Simulation summary

bare Al(111), ordered monolayer of the thiol C6H5F9S (R-SH → RS* + ½ H2, R = 1H,1H,2H,2H-perfluorohexyl), 2.42 molecules per nm², 1 per cell by rev-vdW-DF2 (remark: this kind of calculation missed its lab check; such tilts were far too large) => tilt angle of the tails relative to the surface normal 63 °
bare anatase TiO$_{2}$(101) slab, ordered monolayer of the thiol C6HF5S (R-SH → RS* + H*, R = pentafluorophenyl, H* on a surface anion), coverage 2.58 molecules nm⁻², 1 per surface cell by rev-vdW-DF2 (remark: this kind of calculation missed its lab check; such tilts were far too large) => tilt angle of the tails relative to the surface normal 63 °
bare (10-10) surface of AlN, ordered monolayer of the phosphonic acid C12H24F3O3P (R-PO(OH)2 → RPO3H* + H*, R = 12,12,12-trifluorododecyl, H* on a surface anion), coverage 3.24 molecules nm⁻², 1 per surface cell by rev-vdW-DF2 (remark: this kind of calculation missed its lab check; such tilts were far too large; protons moved, so the layer isn't quite the equation's product) => tilt angle of the tails relative to the surface normal 52 °
pristine Pt(111), ordered monolayer of the phosphonic acid C11H26NO3P (R-PO(OH)2 → RPO3H* + ½ H2, R = 11-aminoundecyl), coverage 5 molecules nm⁻², 1 per surface cell by rev-vdW-DF2 (remark: this kind of calculation missed its lab check; such tilts were far too large; includes a rearrangement of the surface) => tilt angle of the tails relative to the surface normal 33 °